Compound	Symmetry	System	Theory	Remark	Energy of formation [eV per atom]	observed
Hf4Ni4AlSn	P4/m	-	MACE-MPA-0 (machine-learned potential)	-	-0.58	-
Li2HCl	R-3m	-	PBE	doubtful: it includes the strain energy of another functional's geometry	-1.05	-
MgZnSi2O6	Cm	-	PBEsol	-	-2.45	-
baddeleyite-type HfO2	-	-	r²SCAN	doubtful: it includes the strain energy of another functional's geometry	-3.92	formation enthalpy -3.9547 eV/atom (monoclinic, 298 K)
hexagonal WSi2	P6422	-	PET-OMat-S (machine-learned potential)	-	-0.26	WSi2 (I4/mmm): formation enthalpy -22.2 kcal/mol (298 K)
MgCd3SnSiO8	R3m	-	r²SCAN	-	-1.91	-
WMoC	Pna21	-	r²SCAN	doubtful: it includes the strain energy of another functional's geometry	-0.13	-
2H-WTe2	P63/mmc	sheet, 1 layer	rev-vdW-DF2	-	0.06	-